Computed values

strontium dinitrate (Pa-3), mobile electrons
functional: HSE06+SOC
remark: The electrons are so heavy that they may hop rather than move in bands, which the calculation assumes
Seebeck coefficient S at T = 900 K and doping concentration 1e+18 cm⁻³: -873 μV/K
Seebeck coefficient S at T = 900 K and doping concentration 1e+19 cm⁻³: -674 μV/K
Seebeck coefficient S at T = 900 K and doping concentration 1e+20 cm⁻³: -476 μV/K
Seebeck coefficient S at T = 900 K and doping concentration 1e+21 cm⁻³: -276 μV/K

CuTaO3 (C2/m), electrons
functional: HSE06+SOC
Seebeck coefficient S at T = 900 K and doping concentration 1e+18 cm⁻³: -780 μV/K
Seebeck coefficient S at T = 900 K and doping concentration 1e+19 cm⁻³: -581 μV/K
Seebeck coefficient S at T = 900 K and doping concentration 1e+20 cm⁻³: -382 μV/K
Seebeck coefficient S at T = 900 K and doping concentration 1e+21 cm⁻³: -176 μV/K

Ba3LaIrO6 (R-3c), holes
functional: r2SCAN+SOC
remark: The holes are so heavy that they may hop rather than move in bands, which the calculation assumes
Seebeck coefficient S at T = 900 K and doping concentration 1e+18 cm⁻³: 784 μV/K
Seebeck coefficient S at T = 900 K and doping concentration 1e+19 cm⁻³: 593 μV/K
Seebeck coefficient S at T = 900 K and doping concentration 1e+20 cm⁻³: 394 μV/K
Seebeck coefficient S at T = 900 K and doping concentration 1e+21 cm⁻³: 190 μV/K

diyttrium triselenide (C2/m), mobile electrons
functional: HSE06+SOC
Seebeck coefficient S at T = 900 K and doping concentration 1e+18 cm⁻³: -633 μV/K
Seebeck coefficient S at T = 900 K and doping concentration 1e+19 cm⁻³: -435 μV/K
Seebeck coefficient S at T = 900 K and doping concentration 1e+20 cm⁻³: -242 μV/K
Seebeck coefficient S at T = 900 K and doping concentration 1e+21 cm⁻³: -82 μV/K